Task: estimate the DFT-r2SCAN result for monoclinic F5 Fe1 K2 (No. 12).
Answer: maximum atomic magnetic moment μ_max 3.96 μB, μ_0M_s 0.00 T and magnetic energy difference ΔE = E_other − E_FM (lowest-energy other order) -51 meV per magnetic atom
As measured, F5 Fe1 K2 (Pna21) has an ordered moment of 3 μB (for Fe, neutron diffraction).

Q: What does DFT-r2SCAN give for monoclinic CmTaO4 (No. 15)?
A: The maximum atomic magnetic moment μ_max is 6.44 μB, the μ_0M_s is 0.00 T and the magnetic energy difference ΔE = E_other − E_FM (lowest-energy other order) is -8 meV per magnetic atom.

Task: estimate the LAK result for K2NaP (P63/mmc).
Answer: mean atomic volume 29.6 A^3/atom

Task: estimate the r2SCAN+U result for orthorhombic Mg5 Ni2 O8 (No. 71).
Answer: theoretical density 4.23 g/cm³

Q: What does DFT-r2SCAN give for ZrMn2 (P63/mmc)?
A: The theoretical density is 6.70 g/cm³, the decomposition energy ΔE_d (compound minus competing phases) is -81 meV atom⁻¹, the cohesion energy is 4.22 eV per atom and the density of states at the Fermi level is 0.49 per eV per atom.

Task: estimate the DFT-r2SCAN result for orthorhombic Cs1 Li2 Mn3 Sn3 (No. 65).
Answer: maximum atomic magnetic moment μ_max 4.32 μB, μ_0M_s 0.17 T, magnitude of the spin polarization at the Fermi level 8 % and magnetic energy difference ΔE = E_other − E_FM (lowest-energy other order) -71.3 meV per magnetic atom

Q: What does DFT-r2SCAN give for tetragonal In1 Mg1 (No. 123)?
A: The total magnetic moment per atom is 0.00 μB/atom.

Task: estimate the r2SCAN+U result for CeCrOsO6 (Pna21).
Answer: formation energy -2.38 eV per atom

Q: What does r2SCAN+rVV10 give for tetragonal S3 Sn1 Tl4 (No. 140)?
A: The theoretical density is 8.31 g/cm³, the decomposition energy ΔE_d (compound minus competing phases) is 89 meV atom⁻¹, the cohesion energy is 3.12 eV per atom and the density of states at the Fermi level is 0.00 per eV per atom.
Measurements on S3 Sn1 Tl4 (P4/ncc) find a density of 7.85 g/cm³ (directly measured density).

Q: What does an independent-particle absorption spectrum (r2SCAN, shifted to HSE06's gap) give for SrTiF5 (C2/c) (gap: HSE06, wavelength: 589, thickness: 500)?
A: The calculated offset of the absorption edge above E_g is 1.72 eV, the α at λ = 589 nm is 0.00 per μm, the theoretical maximum solar cell efficiency for a film 500 nm thick is 0.0 %, the n(589 nm) is 1.44, the Δn at 589 nm is 0.038 and the V_d is 80.2.

Q: What does r2SCANh give for tetragonal K1 La1 Na1 O5 Ta1 (No. 129)?
A: The formation energy is -3.01 eV per atom.

Task: estimate the DFT-r2SCAN result for Na2RuTaO6 (P21/m).
Answer: total magnetic moment per atom 0.00 μB/atom